Calculated properties

Within HSE06 on HSE06+D3(BJ) geometries, a Hf atom (bonded to 5 O at 1.95 to 2.24 Å and 1 F at 2.18 Å; bonded to the added F; 2.3 Å into the amorphous HfO2 from the interface) at an O vacancy with added F (charge +1; 1.0 Å into the amorphous HfO2 from the interface) in a stack of amorphous HfO2 on monolayer MoS2 (remark: one small model of the interface) is found to have an IAO-derived net atomic charge q(Hf) in the ground state of 1.51 e.